Within r²SCAN, interstitial H in wurtzite BeO (space group P63mc) (charge -1, atom: Be with 1 H at 1.43 Å and 4 O at 1.68 to 1.85 Å, 1.4 Å from the defect) is found to have a ground-state q_Bader(Be) of 1.72 e and a shift in the QTAIM atomic charge of Be from its value in the defect-free crystal of 0.00 e.
Decohesion at a (0001) layer of beryllium atoms substituting for ruthenium in Ru (space group P63/mmc) (3.95 Be per nm² or 1 per 4 primitive cells of the plane, neutral cell, cut between atomic planes 2.13 Å apart, with Be on the relaxed surface after cleaving) was studied in r²SCAN, where its q_Bader(Be) equals 1.30 e, its minimum Be-Ru distance equals 2.486 Å and its z(Be) − z(topmost host atom) equals -0.11 Å.
Be on Cu's site at the extrinsic stacking fault on (111) in Cu (space group Fm-3m) was studied in r²SCAN, where its Bader charge of Be at the site nearest the fault plane equals 1.26 e, its distance between beryllium and its closest atom, for Be on the site nearest the fault plane equals 2.495 Å, its net atomic charge of Be from Bader analysis, far from the fault equals 1.26 e, its distance between Be and its closest neighboring atom, far from the fault equals 2.492 Å and its relaxation volume far from the fault equals -2.8 Å3.